Relaxed structures from a DFT study of interstitial Al at the Si core of the basal 30° Shockley partial in SiC (P63mc)

They can include metastable forms and reference structures, such as a clean host or a free molecule. Learned potentials proposed many of the starting structures, and made any amorphous part.

The defect in the dipole's cell (AlC448Si448, charge +2, net moment 1 μB), relaxed in r2SCAN:
897
Lattice="19.1785 -20.1684 -0.681 18.2296 20.1684 0.7312 0 0 12.3107" pbc="T T T"
Si 11.866 0.266 0.045
C 24.317 -2.803 0.126
Si 20.794 -2.196 0.124
C 15.389 -0.329 0.083
C 17.276 -17.957 0.195
Si 20.841 -17.331 0.199
C 20.891 -5.351 0.242
Si 19.095 -4.73 0.227
C 19.04 -2.833 0.155
Si 15.483 -2.218 0.19
C 15.555 -15.434 0.286
C 20.89 -15.44 0.252
Si 19.118 -14.808 0.262
C 19.142 -12.912 0.293
C 24.503 -12.925 0.319
Si 15.587 -12.286 0.325
Si 20.927 -12.29 0.294
C 15.593 -10.404 0.325
C 20.932 -10.397 0.305
Si 17.369 -9.772 0.303
Si 22.712 -9.766 0.328
C 17.36 -7.879 0.284
C 22.704 -7.861 0.321
Si 15.58 -7.261 0.298
Si 20.913 -7.247 0.286
C 15.559 -5.375 0.27
Si 13.778 -4.755 0.31
Si 24.459 -4.705 0.275
C 13.738 -2.862 0.274
Si 10.249 -2.317 0.337
C 13.807 -12.904 0.363
C 10.258 -10.389 0.425
C 26.29 -10.401 0.393
Si 12.038 -9.772 0.374
C 12.033 -7.892 0.355
Si 10.253 -7.283 0.416
Si 26.289 -7.208 0.412
C 10.25 -5.413 0.421
C 26.287 -5.257 0.394
Si 28.072 -9.772 0.46
C 28.069 -7.85 0.493
Si 8.48 -4.783 0.496
C 8.487 -2.905 0.536
C 31.686 -5.356 0.612
Si 29.913 -4.72 0.562
C 29.959 -2.815 0.638
Si 8.668 0.248 0.593
C 3.225 -2.844 0.67
Si 5.003 -2.22 0.653
Si 31.789 -2.194 0.702
C 5.077 -0.326 0.751
C 31.894 -0.299 0.836
Si 3.331 0.314 0.781
Si 35.437 0.323 0.841
Si 30.164 0.348 0.912
C 3.429 2.204 0.877
Si 7.052 2.788 0.941
C 8.848 2.116 0.991
C 30.208 2.238 1.029
Si 33.751 2.848 0.963
C 7.091 4.686 1
Si 5.305 5.338 0.968
Si 7.113 7.858 1.046
Si 10.697 5.296 1.124
Si 32.024 5.378 1.068
C 10.691 7.212 1.128
Si 28.493 2.969 1.153
C 28.491 4.823 1.154
Si 26.71 5.428 1.231
C 26.709 7.299 1.225
Si 12.474 7.85 1.209
Si 28.489 7.911 1.167
C 12.468 9.752 1.221
Si 24.927 10.404 1.224
C 24.931 12.282 1.222
C 24.984 2.288 1.302
C 12.496 4.684 1.259
C 23.175 4.764 1.312
Si 16.072 5.351 1.325
Si 21.394 5.383 1.333
C 16.052 7.246 1.284
C 21.382 7.269 1.304
Si 17.827 7.878 1.303
Si 23.151 7.905 1.278
C 17.82 9.766 1.293
C 23.15 9.78 1.262
Si 14.253 10.386 1.266
Si 19.599 10.401 1.292
C 14.26 12.288 1.289
C 19.608 12.293 1.301
Si 12.483 12.913 1.259
Si 17.834 12.914 1.312
Si 23.161 12.911 1.269
C 17.86 14.804 1.345
C 23.178 14.793 1.302
Si 16.093 15.435 1.348
Si 21.416 15.432 1.34
Si 24.994 0.436 1.363
C 14.337 2.19 1.418
C 19.7 2.219 1.416
Si 12.52 2.786 1.352
Si 17.907 2.841 1.419
Si 23.196 2.89 1.357
C 17.862 4.728 1.353
C 16.144 17.332 1.41
Si 17.936 17.964 1.424
Si 27.12 -1.118 1.536
C 23.327 -0.291 1.501
Si 19.788 0.326 1.522
C 18.013 19.859 1.5
C 18.05 -0.321 1.566
Si 14.445 0.299 1.596
C 19.936 -17.958 1.724
Si 18.175 -17.327 1.743
C 16.387 -2.846 1.729
C 21.723 -2.818 1.691
Si 18.137 -2.209 1.681
Si 23.48 -2.177 1.68
C 12.659 -0.351 1.692
C 18.218 -15.439 1.796
Si 16.452 -14.803 1.825
Si 21.796 -14.815 1.801
C 21.82 -12.915 1.831
Si 18.254 -12.289 1.836
C 18.26 -10.401 1.841
Si 20.038 -9.769 1.84
C 14.694 -7.88 1.846
C 20.029 -7.872 1.826
Si 18.244 -7.254 1.816
C 18.221 -5.365 1.778
C 23.577 -5.335 1.818
Si 16.435 -4.739 1.791
Si 21.771 -4.721 1.775
Si 12.824 -2.233 1.806
C 16.472 -12.912 1.855
Si 12.927 -12.27 1.912
Si 23.608 -12.295 1.855
C 12.929 -10.396 1.905
C 23.611 -10.394 1.874
Si 14.703 -9.77 1.866
Si 25.395 -9.765 1.922
C 25.389 -7.844 1.933
Si 12.913 -7.264 1.882
Si 23.593 -7.24 1.864
C 12.893 -5.379 1.865
Si 11.112 -4.757 1.943
Si 9.365 -9.77 1.972
C 9.363 -7.897 1.961
Si 7.591 -7.273 2.021
C 7.6 -5.399 2.045
Si 27.24 -4.701 1.961
C 11.065 -2.831 1.95
Si 28.984 -7.248 2.052
C 29.01 -5.342 2.079
Si 5.841 -4.748 2.107
Si 7.667 -2.258 2.118
Si 32.6 -4.733 2.176
C 5.879 -2.855 2.166
C 27.442 -2.815 2.185
C 32.652 -2.829 2.248
Si 2.357 -2.208 2.22
C 7.828 -0.366 2.196
Si 29.272 -2.231 2.278
Si 34.457 -2.203 2.277
C 2.426 -0.313 2.297
Si 0.678 0.32 2.321
Si 6.029 0.288 2.28
C 34.539 -0.308 2.37
Si 32.792 0.331 2.403
C 6.128 2.176 2.448
Si 4.348 2.821 2.433
C 29.359 -0.345 2.459
C 32.854 2.218 2.499
C 4.396 4.715 2.491
Si 9.78 2.727 2.62
Si 31.109 2.867 2.564
C 9.791 4.647 2.628
C 31.128 4.751 2.613
Si 8.001 5.308 2.563
C 8.009 7.223 2.59
C 27.611 2.482 2.714
Si 29.376 5.43 2.686
C 29.378 7.3 2.697
Si 9.794 7.846 2.658
C 9.79 9.755 2.687
Si 25.842 2.955 2.814
C 25.815 4.812 2.791
Si 13.393 5.328 2.8
Si 24.044 5.415 2.836
C 13.376 7.23 2.763
C 18.721 7.256 2.848
C 24.039 7.291 2.815
Si 15.155 7.864 2.812
Si 20.492 7.888 2.843
Si 25.816 7.912 2.771
C 15.147 9.757 2.81
C 20.488 9.772 2.829
C 25.816 9.78 2.755
Si 11.577 10.382 2.753
Si 16.929 10.393 2.831
Si 22.263 10.406 2.807
C 11.583 12.29 2.784
C 16.939 12.29 2.846
C 22.271 12.292 2.811
Si 15.163 12.909 2.838
Si 20.5 12.916 2.841
C 26.062 -0.363 2.938
Al 27.771 0.65 2.948
C 11.605 2.136 2.895
C 22.348 2.232 2.913
Si 15.232 2.825 2.945
Si 20.562 2.854 2.941
C 15.189 4.714 2.865
C 20.524 4.739 2.885
Si 18.739 5.364 2.885
C 15.19 14.804 2.873
C 20.522 14.802 2.874
Si 18.758 15.435 2.894
Si 22.42 0.343 3.026
C 17.033 2.207 2.967
C 18.803 17.33 2.952
C 15.397 -0.334 3.126
C 20.688 -0.311 3.078
Si 17.138 0.313 3.08
C 19.042 -2.834 3.234
Si 20.798 -2.2 3.207
C 17.277 -17.956 3.273
Si 20.842 -17.332 3.275
C 20.89 -15.441 3.33
Si 19.118 -14.808 3.34
C 15.56 -5.376 3.344
C 20.892 -5.355 3.32
Si 19.095 -4.731 3.306
C 13.739 -2.867 3.331
C 24.445 -2.826 3.26
Si 15.483 -2.222 3.255
Si 11.787 0.255 3.293
C 15.556 -15.434 3.364
C 13.807 -12.902 3.441
C 19.142 -12.913 3.37
C 24.5 -12.923 3.396
Si 15.588 -12.286 3.401
Si 20.927 -12.291 3.371
C 15.593 -10.403 3.4
C 20.932 -10.398 3.383
Si 17.369 -9.772 3.38
Si 22.713 -9.768 3.406
C 12.034 -7.891 3.432
C 17.361 -7.879 3.36
C 22.704 -7.863 3.4
Si 15.581 -7.261 3.375
Si 20.913 -7.249 3.363
Si 13.779 -4.757 3.382
Si 24.47 -4.73 3.363
C 10.258 -10.386 3.503
C 26.289 -10.404 3.47
Si 12.038 -9.771 3.451
Si 28.074 -9.779 3.539
Si 10.253 -7.284 3.484
Si 26.289 -7.234 3.488
C 10.248 -5.415 3.491
C 26.29 -5.313 3.466
Si 26.218 -2.273 3.486
C 28.073 -7.863 3.569
Si 8.477 -4.789 3.585
C 8.474 -2.916 3.647
Si 10.227 -2.315 3.597
C 31.7 -5.368 3.696
Si 29.934 -4.74 3.669
C 3.225 -2.843 3.742
Si 5.004 -2.22 3.722
C 30.045 -2.845 3.808
Si 31.83 -2.201 3.827
C 5.087 -0.326 3.795
Si 3.336 0.313 3.838
Si 8.593 0.263 3.842
Si 35.441 0.323 3.923
C 31.92 -0.304 3.953
Si 30.195 0.34 4.022
C 3.432 2.203 3.952
Si 7.037 2.803 4.026
Si 33.753 2.849 4.042
Si 5.301 5.342 4.046
C 8.813 2.14 4.087
C 30.211 2.238 4.107
C 7.083 4.696 4.079
Si 32.025 5.38 4.146
Si 7.112 7.856 4.124
C 10.216 -0.506 4.159
Si 28.495 2.996 4.238
Si 10.699 5.295 4.199
C 10.691 7.211 4.205
Si 28.49 7.914 4.248
C 12.502 4.689 4.33
C 28.496 4.842 4.252
Si 26.71 5.434 4.311
C 26.709 7.304 4.304
Si 12.475 7.848 4.288
C 12.469 9.749 4.301
C 23.15 9.78 4.341
Si 14.255 10.382 4.345
Si 24.927 10.405 4.302
C 24.931 12.284 4.298
Si 12.49 12.905 4.339
Si 23.162 12.912 4.345
C 25.003 2.232 4.358
Si 12.533 2.796 4.423
Si 23.215 2.866 4.428
C 17.861 4.726 4.431
C 23.183 4.75 4.388
Si 16.071 5.349 4.403
Si 21.399 5.376 4.412
C 16.052 7.245 4.362
C 21.384 7.265 4.383
Si 17.827 7.877 4.381
Si 23.151 7.905 4.357
C 17.82 9.765 4.371
Si 19.599 10.4 4.37
C 14.265 12.283 4.368
C 19.608 12.292 4.379
Si 17.835 12.913 4.391
C 17.862 14.803 4.424
C 23.178 14.793 4.375
Si 16.096 15.434 4.428
Si 21.416 15.433 4.416
Si 25.077 0.34 4.485
C 14.354 2.192 4.49
C 19.697 2.217 4.494
Si 17.905 2.838 4.497
C 16.147 17.332 4.491
Si 17.938 17.963 4.503
C 18.032 -0.32 4.645
C 23.348 -0.307 4.558
Si 19.78 0.323 4.6
C 18.014 19.859 4.58
C 12.843 -0.366 4.747
Si 14.529 0.298 4.657
C 19.94 -17.959 4.802
Si 18.177 -17.328 4.821
C 16.376 -2.843 4.807
C 21.724 -2.827 4.763
Si 18.13 -2.209 4.758
Si 23.484 -2.194 4.761
C 18.219 -15.439 4.874
Si 16.452 -14.803 4.903
Si 21.792 -14.811 4.879
C 16.471 -12.911 4.933
C 21.818 -12.913 4.909
Si 18.254 -12.289 4.914
Si 23.606 -12.297 4.933
C 18.259 -10.401 4.918
Si 14.709 -9.775 4.944
Si 20.037 -9.77 4.918
C 14.705 -7.893 4.923
C 20.028 -7.872 4.904
Si 18.242 -7.255 4.894
Si 23.594 -7.245 4.946
C 12.926 -5.418 4.943
C 18.218 -5.365 4.856
C 23.579 -5.345 4.901
Si 16.43 -4.738 4.869
Si 21.774 -4.727 4.852
Si 12.868 -2.26 4.879
Si 12.929 -12.266 4.991
C 12.931 -10.393 4.983
C 23.61 -10.397 4.953
Si 25.394 -9.77 5.001
C 9.366 -7.889 5.039
C 25.388 -7.854 5.013
Si 12.929 -7.285 4.96
Si 11.152 -4.837 5.017
Si 27.203 -4.705 5.03
C 11.165 -3.008 5.019
C 27.22 -2.772 5.007
Si 9.367 -9.766 5.051
Si 7.59 -7.275 5.1
Si 28.974 -7.248 5.13
C 7.592 -5.404 5.125
C 28.986 -5.339 5.158
Si 5.832 -4.754 5.185
C 5.846 -2.869 5.245
Si 7.603 -2.25 5.2
Si 32.609 -4.735 5.26
C 32.683 -2.838 5.346
Si 2.364 -2.208 5.299
Si 29.059 -2.169 5.274
C 7.616 -0.357 5.297
Si 34.47 -2.204 5.367
C 2.446 -0.312 5.374
Si 0.687 0.319 5.399
Si 5.931 0.304 5.371
C 29.169 -0.269 5.493
C 34.553 -0.307 5.455
Si 32.813 0.335 5.491
C 6.103 2.19 5.528
Si 4.337 2.832 5.513
C 32.859 2.222 5.578
Si 31.111 2.87 5.644
C 4.39 4.722 5.569
Si 8.003 5.309 5.64
Si 9.799 2.74 5.688
C 9.797 4.654 5.705
C 31.13 4.753 5.691
C 8.009 7.222 5.668
Si 9.794 7.843 5.737
C 27.598 2.382 5.767
Si 29.383 5.443 5.77
C 13.374 7.228 5.843
C 29.382 7.309 5.779
Si 25.816 7.914 5.848
C 9.79 9.752 5.767
C 25.817 9.784 5.833
Si 11.575 10.383 5.832
C 10.243 -0.515 5.898
Si 25.837 2.932 5.877
C 15.187 4.713 5.946
C 25.821 4.796 5.861
Si 13.39 5.325 5.881
Si 24.048 5.407 5.911
C 18.721 7.256 5.926
C 24.042 7.286 5.891
Si 15.154 7.863 5.891
Si 20.492 7.888 5.92
C 15.147 9.756 5.889
C 20.488 9.771 5.906
Si 16.93 10.392 5.909
Si 22.263 10.407 5.885
C 11.578 12.292 5.862
C 16.94 12.288 5.925
C 22.272 12.294 5.889
Si 15.165 12.908 5.917
Si 20.501 12.917 5.919
C 25.953 -0.296 6.011
C 11.636 2.155 5.954
C 17.029 2.207 6.048
C 22.355 2.228 5.986
Si 15.228 2.824 6.026
Si 20.567 2.852 6.015
C 20.526 4.737 5.962
Si 18.74 5.364 5.961
C 15.196 14.801 5.953
C 20.524 14.803 5.952
Si 18.76 15.436 5.973
C 18.807 17.331 6.032
C 20.694 -0.312 6.147
Si 22.435 0.338 6.091
Si 27.594 0.561 6.132
C 15.386 -0.33 6.236
Si 11.865 0.266 6.2
Si 17.131 0.313 6.176
C 19.042 -2.835 6.307
C 24.428 -2.806 6.339
Si 15.481 -2.218 6.343
Si 20.799 -2.201 6.278
C 17.278 -17.956 6.352
Si 20.841 -17.331 6.355
C 15.556 -15.433 6.443
C 20.89 -15.441 6.408
Si 19.118 -14.808 6.418
C 19.142 -12.913 6.448
Si 20.926 -12.291 6.45
C 17.36 -7.88 6.439
Si 20.913 -7.25 6.441
C 15.559 -5.376 6.424
C 20.891 -5.356 6.397
Si 19.095 -4.731 6.382
Si 24.469 -4.711 6.442
C 13.736 -2.863 6.428
Si 26.203 -2.149 6.407
C 13.807 -12.903 6.519
C 24.502 -12.926 6.474
Si 15.588 -12.286 6.481
C 15.593 -10.403 6.48
C 20.931 -10.399 6.461
C 26.288 -10.405 6.549
Si 12.038 -9.771 6.53
Si 17.369 -9.773 6.458
Si 22.712 -9.769 6.485
C 12.034 -7.892 6.511
C 22.703 -7.865 6.48
Si 15.58 -7.261 6.453
C 26.278 -5.315 6.543
Si 13.777 -4.755 6.465
Si 10.248 -2.317 6.492
C 10.258 -10.388 6.582
Si 28.073 -9.778 6.617
C 28.068 -7.862 6.648
Si 10.253 -7.283 6.572
Si 26.284 -7.231 6.567
C 10.249 -5.413 6.576
Si 8.48 -4.783 6.651
Si 29.91 -4.71 6.726
C 8.487 -2.905 6.691
Si 8.668 0.248 6.748
C 31.683 -5.354 6.77
C 3.225 -2.844 6.826
C 29.957 -2.805 6.8
Si 5.003 -2.22 6.809
Si 31.779 -2.195 6.87
C 5.078 -0.326 6.907
Si 3.332 0.314 6.937
C 31.888 -0.297 6.997
Si 35.443 0.324 7.003
C 3.429 2.204 7.033
Si 30.158 0.354 7.068
C 8.848 2.116 7.146
Si 7.052 2.787 7.096
Si 33.753 2.851 7.122
Si 5.305 5.337 7.124
C 30.205 2.244 7.18
C 7.091 4.686 7.155
Si 32.025 5.379 7.226
Si 7.112 7.856 7.202
Si 28.488 2.982 7.297
C 28.492 4.831 7.315
Si 10.697 5.295 7.28
C 10.691 7.211 7.285
Si 28.489 7.913 7.327
C 24.994 2.258 7.442
C 12.496 4.684 7.414
Si 26.711 5.431 7.381
C 16.052 7.246 7.44
C 26.709 7.302 7.378
Si 12.473 7.849 7.366
Si 23.152 7.903 7.433
C 12.468 9.751 7.379
C 17.82 9.765 7.449
C 23.151 9.779 7.418
Si 14.253 10.386 7.422
Si 19.599 10.401 7.447
Si 24.927 10.404 7.381
C 14.259 12.288 7.445
C 24.931 12.282 7.378
Si 12.481 12.914 7.416
Si 23.162 12.911 7.425
Si 25.05 0.366 7.546
Si 12.52 2.786 7.508
Si 23.211 2.876 7.505
C 17.861 4.728 7.508
C 23.179 4.757 7.464
Si 16.072 5.351 7.48
Si 21.397 5.379 7.489
C 21.383 7.267 7.46
Si 17.827 7.877 7.458
C 19.609 12.292 7.457
Si 17.835 12.913 7.468
C 17.863 14.803 7.503
C 23.178 14.793 7.458
Si 16.097 15.435 7.508
Si 21.416 15.432 7.496
C 14.337 2.19 7.573
C 19.697 2.218 7.567
Si 17.906 2.841 7.572
C 16.153 17.331 7.576
Si 17.941 17.964 7.584
C 18.043 -0.321 7.716
C 23.326 -0.293 7.651
Si 19.781 0.325 7.669
C 18.017 19.859 7.659
C 21.714 -2.822 7.84
Si 18.13 -2.21 7.831
Si 23.474 -2.179 7.825
C 12.659 -0.351 7.847
Si 14.444 0.299 7.751
C 19.937 -17.958 7.881
Si 18.176 -17.326 7.899
C 18.22 -5.366 7.932
Si 16.433 -4.74 7.945
Si 21.77 -4.722 7.929
C 16.382 -2.847 7.881
C 18.219 -15.438 7.952
Si 16.453 -14.802 7.982
Si 21.796 -14.815 7.956
C 16.473 -12.912 8.011
C 21.82 -12.915 7.987
Si 18.254 -12.289 7.992
Si 23.607 -12.297 8.01
C 18.26 -10.402 7.996
C 23.61 -10.397 8.03
Si 14.702 -9.771 8.022
Si 20.037 -9.77 7.996
C 14.694 -7.881 8.001
C 20.028 -7.873 7.981
Si 12.912 -7.265 8.038
Si 18.243 -7.255 7.971
Si 23.593 -7.239 8.023
C 12.893 -5.379 8.021
C 23.575 -5.337 7.978
C 27.211 -2.724 7.988
Si 12.823 -2.233 7.961
Si 12.925 -12.274 8.069
C 12.927 -10.399 8.061
Si 9.365 -9.77 8.129
Si 25.393 -9.767 8.08
C 9.363 -7.897 8.117
C 25.385 -7.852 8.092
Si 11.112 -4.757 8.098
Si 27.193 -4.668 8.082
C 11.065 -2.832 8.105
Si 7.591 -7.273 8.177
Si 28.97 -7.233 8.204
C 7.6 -5.399 8.201
C 28.978 -5.319 8.227
Si 5.842 -4.748 8.262
Si 32.594 -4.727 8.332
C 5.879 -2.855 8.321
Si 7.667 -2.258 8.274
Si 29.061 -2.16 8.326
C 32.644 -2.828 8.405
Si 2.358 -2.208 8.377
Si 34.45 -2.202 8.436
C 7.828 -0.366 8.352
Si 6.029 0.288 8.435
C 2.428 -0.313 8.454
C 34.534 -0.306 8.526
Si 0.68 0.321 8.478
Si 27.628 0.557 8.494
C 29.268 -0.289 8.599
Si 32.783 0.332 8.561
C 6.128 2.176 8.603
Si 4.348 2.821 8.589
C 4.396 4.714 8.647
C 32.851 2.22 8.654
Si 31.104 2.868 8.721
Si 8.001 5.308 8.719
C 8.009 7.223 8.746
Si 9.78 2.727 8.776
C 9.791 4.647 8.784
C 31.127 4.75 8.769
Si 9.794 7.846 8.815
C 9.789 9.754 8.845
C 27.613 2.369 8.858
Si 25.846 2.947 8.945
C 25.827 4.806 8.935
Si 29.372 5.417 8.851
C 13.375 7.231 8.919
C 29.375 7.292 8.859
Si 25.817 7.909 8.926
C 25.817 9.779 8.911
Si 11.572 10.387 8.909
C 11.572 12.299 8.939
C 15.189 4.714 9.02
C 20.521 4.742 9.039
Si 13.393 5.329 8.955
Si 18.737 5.366 9.039
Si 24.049 5.41 8.986
C 18.72 7.257 9.003
C 24.042 7.288 8.969
Si 15.154 7.865 8.968
Si 20.491 7.89 8.997
C 15.146 9.759 8.967
C 20.487 9.773 8.984
Si 16.928 10.394 8.986
Si 22.263 10.406 8.963
C 16.937 12.291 9.002
C 22.271 12.292 8.967
Si 15.16 12.912 8.994
Si 20.5 12.916 8.996
C 15.186 14.806 9.029
C 20.523 14.802 9.03
C 26.025 -0.234 9.097
C 11.605 2.136 9.05
C 17.033 2.207 9.122
C 22.342 2.24 9.061
Si 15.232 2.825 9.1
Si 20.559 2.858 9.091
Si 18.759 15.435 9.051
C 18.807 17.329 9.111
C 20.668 -0.31 9.222
Si 17.137 0.312 9.234
Si 22.397 0.349 9.157
Si 20.775 -2.197 9.345
C 15.396 -0.334 9.281
C 17.276 -17.956 9.428
Si 20.843 -17.331 9.431
C 19.027 -2.835 9.383
C 24.426 -2.782 9.402
Si 15.483 -2.222 9.409
Si 26.207 -2.104 9.392
Si 11.788 0.255 9.449
C 15.556 -15.434 9.519
C 20.891 -15.441 9.486
Si 19.118 -14.808 9.495
C 19.142 -12.913 9.526
Si 20.927 -12.291 9.527
C 20.932 -10.398 9.538
Si 17.369 -9.772 9.535
C 17.36 -7.88 9.516
Si 15.58 -7.261 9.53
Si 20.912 -7.249 9.518
C 15.56 -5.376 9.499
C 20.888 -5.356 9.473
Si 13.779 -4.757 9.538
Si 19.092 -4.731 9.459
Si 24.469 -4.696 9.512
C 13.738 -2.867 9.486
C 13.808 -12.904 9.596
C 24.501 -12.922 9.552
Si 15.588 -12.287 9.557
C 15.592 -10.404 9.555
C 26.289 -10.401 9.628
Si 12.037 -9.772 9.606
Si 22.712 -9.767 9.561
C 12.034 -7.893 9.588
C 22.703 -7.864 9.556
Si 10.253 -7.284 9.64
Si 26.284 -7.217 9.638
C 10.248 -5.415 9.646
C 26.277 -5.295 9.61
C 10.257 -10.389 9.659
Si 28.072 -9.772 9.693
C 28.067 -7.853 9.723
Si 8.477 -4.789 9.74
C 31.677 -5.351 9.846
Si 29.901 -4.706 9.799
C 8.475 -2.916 9.802
Si 10.228 -2.316 9.753
C 3.227 -2.844 9.898
C 29.937 -2.805 9.878
Si 5.005 -2.22 9.878
Si 31.764 -2.19 9.947
C 5.087 -0.325 9.95
Si 3.337 0.313 9.994
Si 8.594 0.263 9.997
C 31.877 -0.296 10.087
Si 35.437 0.323 10.076
Si 30.135 0.357 10.135
C 3.432 2.203 10.108
C 8.813 2.14 10.243
Si 7.038 2.803 10.181
Si 33.75 2.85 10.196
C 7.083 4.697 10.235
Si 5.302 5.343 10.202
C 10.217 -0.506 10.315
C 30.211 2.238 10.263
Si 32.024 5.377 10.302
Si 7.112 7.858 10.28
Si 28.482 2.916 10.387
C 28.481 4.787 10.405
Si 10.699 5.296 10.354
C 10.691 7.212 10.361
Si 12.474 7.85 10.443
Si 28.488 7.911 10.403
Si 25.01 0.459 10.523
C 24.974 2.317 10.498
C 12.502 4.689 10.485
C 23.171 4.772 10.541
Si 26.711 5.421 10.463
C 16.051 7.246 10.517
C 21.381 7.272 10.538
C 26.71 7.295 10.459
Si 17.826 7.878 10.536
Si 23.152 7.903 10.511
C 12.467 9.754 10.456
C 17.82 9.766 10.527
C 23.151 9.779 10.496
Si 14.252 10.387 10.5
Si 19.598 10.401 10.525
Si 24.927 10.404 10.457
C 14.257 12.291 10.523
C 19.607 12.293 10.534
C 24.932 12.283 10.454
Si 12.478 12.918 10.492
Si 17.834 12.914 10.546
Si 23.162 12.912 10.501
C 23.178 14.793 10.53
C 14.354 2.192 10.645
C 19.696 2.219 10.648
Si 12.534 2.796 10.579
Si 23.196 2.9 10.575
C 17.86 4.727 10.586
Si 16.071 5.35 10.559
Si 21.392 5.387 10.566
C 17.86 14.804 10.579
Si 16.093 15.436 10.582
Si 21.417 15.432 10.571
C 16.144 17.332 10.645
C 23.306 -0.274 10.689
Si 17.904 2.839 10.652
Si 17.936 17.964 10.658
C 18.012 19.859 10.735
C 18.029 -0.319 10.801
Si 14.53 0.298 10.813
Si 19.775 0.325 10.751
C 21.683 -2.821 10.9
Si 18.128 -2.208 10.913
Si 23.413 -2.162 10.852
C 12.844 -0.366 10.904
C 19.939 -17.959 10.957
Si 18.176 -17.328 10.975
C 18.219 -15.439 11.029
Si 21.793 -14.81 11.035
Si 18.241 -7.254 11.05
C 18.217 -5.364 11.012
C 23.576 -5.336 11.049
Si 16.429 -4.738 11.024
Si 21.767 -4.722 11.002
C 16.375 -2.843 10.963
C 27.18 -2.715 11.029
Si 12.869 -2.26 11.035
Si 16.452 -14.803 11.058
C 16.472 -12.912 11.088
C 21.819 -12.912 11.065
Si 12.926 -12.272 11.145
Si 18.254 -12.289 11.069
Si 23.608 -12.294 11.089
C 12.929 -10.397 11.138
C 18.259 -10.401 11.074
C 23.612 -10.393 11.108
Si 14.707 -9.776 11.1
Si 20.037 -9.769 11.074
C 14.705 -7.894 11.079
C 20.027 -7.871 11.059
Si 12.929 -7.285 11.115
Si 23.592 -7.236 11.096
C 12.927 -5.418 11.098
Si 9.366 -9.767 11.206
Si 25.395 -9.76 11.158
C 9.366 -7.89 11.194
C 25.39 -7.836 11.17
Si 11.153 -4.836 11.172
Si 27.181 -4.656 11.155
C 11.166 -3.008 11.175
Si 7.59 -7.275 11.255
Si 28.966 -7.228 11.28
C 7.592 -5.404 11.281
C 28.97 -5.31 11.304
Si 5.832 -4.754 11.34
Si 32.596 -4.73 11.405
C 5.846 -2.869 11.401
Si 7.604 -2.25 11.355
Si 29.033 -2.157 11.403
C 32.65 -2.831 11.473
Si 2.364 -2.208 11.454
Si 34.452 -2.202 11.508
C 7.616 -0.357 11.452
C 2.445 -0.312 11.529
Si 5.932 0.304 11.527
C 29.191 -0.27 11.631
C 34.538 -0.307 11.601
Si 0.686 0.319 11.553
Si 32.793 0.334 11.626
C 6.103 2.19 11.683
C 32.854 2.22 11.73
Si 4.337 2.833 11.669
C 4.39 4.723 11.725
Si 9.799 2.74 11.843
Si 31.107 2.866 11.796
C 31.128 4.75 11.846
Si 8.003 5.31 11.795
C 8.009 7.224 11.824
C 9.797 4.654 11.86
Si 29.375 5.423 11.916
C 29.378 7.295 11.929
Si 9.794 7.847 11.892
C 9.788 9.757 11.921
C 25.83 -0.151 12.049
C 27.589 2.318 11.97
Si 25.83 2.932 12.033
C 25.824 4.793 12.021
Si 13.39 5.325 12.036
C 13.374 7.229 11.997
C 24.043 7.287 12.048
Si 15.154 7.864 12.045
Si 25.818 7.91 12.003
C 15.146 9.758 12.043
C 25.817 9.781 11.988
Si 11.572 10.389 11.986
Si 22.263 10.407 12.04
C 11.57 12.303 12.017
C 22.272 12.294 12.044
Si 25.922 -2.017 12.147
C 10.244 -0.515 12.054
Si 27.584 0.478 12.135
C 11.637 2.155 12.11
C 22.353 2.242 12.142
C 15.187 4.713 12.101
C 20.523 4.741 12.117
Si 18.738 5.366 12.117
Si 24.047 5.409 12.066
C 18.72 7.258 12.081
Si 20.49 7.891 12.075
C 20.487 9.774 12.062
Si 16.928 10.393 12.064
C 16.937 12.29 12.079
Si 15.161 12.911 12.071
Si 20.5 12.917 12.074
C 15.187 14.805 12.105
C 20.524 14.803 12.107
Si 18.759 15.436 12.127
Si 22.42 0.353 12.232
C 17.03 2.208 12.205
Si 15.229 2.824 12.181
Si 20.562 2.857 12.171
C 18.807 17.331 12.186
C 20.69 -0.308 12.306
Si 17.133 0.314 12.334
